Hf7SiO16 (P1), Ru at an interstitial site (Ru_i); the study of a defect (r2SCAN, against HSE06's band edges); E_form (mid-gap Fermi level, growth conditions favoring the defect) 3.49 eV; interstitial incorporation energy of ruthenium from its elemental phase, with the Fermi level at the centre of the band gap 3.49 eV
Ag2CdSiTe2Se2 (C2), Cu at an interstitial site (Cu_i); the study of a defect (r2SCAN+rVV10, against HSE06's band edges); E_form (mid-gap Fermi level, growth conditions favoring the defect) 0.83 eV; formation energy of the interstitial with the Fermi level at midgap, referenced to the pure element 0.80 eV
bixbyite In2O3 (Ia-3), interstitial O; the study of a defect (r2SCAN, against HSE06's band edges); E_form (mid-gap Fermi level, growth conditions favoring the defect) 2.86 eV; formation energy of the interstitial with the Fermi level at midgap, referenced to the pure element 1.76 eV
BaGe4O9 (P321), Ti on Ge's site; the study of a defect (r2SCAN, against HSE06's band edges, with one trapped carrier's self-interaction removed); E_form (mid-gap Fermi level, growth conditions favoring the defect) 0.12 eV